Computed values

| formula | space group | functional | theoretical widest gap near the Fermi level [eV] | theoretical gap between filled and empty levels [eV] |
|---|---|---|---|---|
| Zn3HgCdTe5 | P1, #1 | hybrid DFT (HSE06) | 1.443 | 1.443 |